Calculated properties

At the PBEsol level, rhombohedral Sr₃CaIr₂Rh₆ in R3m, no. 160 shows a density of electronic states g(E) within roughly 0.4 eV on either side of the Fermi level of 1.091 states/eV per atom and an energy of mixing ΔE_mix (reference states: Ca₂IrRh₃ and Sr₂IrRh₃, both in space group R3̄m) of 2.773 meV per atom.
According to LDA, a neutral vacancy on the selenium sublattice (site 1 of 2) in trigonal Hf₃Se₂Te₄ in P3m1, no. 156 (supercell of 36 atoms) (remark: doubtful) has a density of electronic states g(E) within roughly 0.4 eV on either side of the Fermi level of 0.345 states/eV per atom.
According to PBEsol, a neutral vacancy on the titanium sublattice (site 1 of 2) in monoclinic HfTi₄C₅ in C2/m, no. 12 (supercell of 30 atoms) has a density of electronic states g(E) within roughly 0.4 eV on either side of the Fermi level of 0.277 states/eV per atom.
According to r2SCAN+rVV10, a neutral antimony-on-nickel antisite defect (site 2 of 3) in tetragonal Ca₂Ni₄InSb₃ in P4̄m2, no. 115 (supercell of 30 atoms) has a density of electronic states g(E) within roughly 0.4 eV on either side of the Fermi level of 0.442 states/eV per atom.
According to r2SCAN, a silicon atom occupying a gallium lattice site (next to 2 Ga, 6 Zn and 4 Zr) in orthorhombic Zr₂Zn₃Ga₃ in Pmmm, no. 47 (substitution level 1/12) has a density of electronic states g(E) within roughly 0.4 eV on either side of the Fermi level of 0.247 states/eV per atom.
According to r2SCAN+SOC, orthorhombic LaYAu₂Ge₂ in Imm2, no. 44 has a density of electronic states g(E) within roughly 0.4 eV on either side of the Fermi level of 0.393 states/eV per atom.
At the PBEsol level, a bismuth atom occupying a titanium lattice site in hexagonal Ti₂GeN in P6₃/mmc, no. 194 (x_Bi = 6.25%) shows a density of electronic states g(E) within roughly 0.4 eV on either side of the Fermi level of 0.576 states/eV per atom.
At the PBEsol level, tetragonal Pt₂Cu in I4₁/amd, no. 141 (remark: doubtful) shows a density of electronic states g(E) within roughly 0.4 eV on either side of the Fermi level of 0.439 states/eV per atom.
According to OFR2, Mo substituting for Rh in VRh3 in Pm-3m (1 in 24) has a density of electronic states g(E) within roughly 0.4 eV on either side of the Fermi level of 0.762 states/eV per atom.
According to HISS, Ni4AgPdSn8 in C2/m has a density of electronic states g(E) within roughly 0.4 eV on either side of the Fermi level of 0.252 states/eV per atom and an energy of mixing ΔE_mix (reference states: Ni₂AgSn₄ and Ni₂PdSn₄, both in space group R3̄m) of -0.097 meV per atom.
At the HISS level, trigonal Ta₂NbB₆ in P3̄1m, no. 162 shows a density of electronic states g(E) within roughly 0.4 eV on either side of the Fermi level of 0.257 states/eV per atom.
At the HSE06 level, a manganese atom occupying an aluminum lattice site (next to 6 Al and 8 Ru) in tetragonal Ru₂Al₃ in I4/mmm, no. 139 (substitution level 1/15) shows a density of electronic states g(E) within roughly 0.4 eV on either side of the Fermi level of 0.203 states/eV per atom, a spin polarization ratio near the Fermi energy of 0.20 %, a total spin moment per cell of 3.366 Bohr magnetons and a largest atomic spin magnetic moment of 3.977 Bohr magnetons.